First-principles data

1. CrMn2Ni (Fm-3m), Au substituting for Ni, 1 in 8: BEEF-vdW (remark: doubtful) DOS near E_F (about ±0.4 eV) 1.113 states/eV per atom, spin polarization near the Fermi level -33.83 %, net magnetic moment of the simulation cell (spin only) 33.44 μ_B, largest atomic spin magnetic moment 2.638 μ_B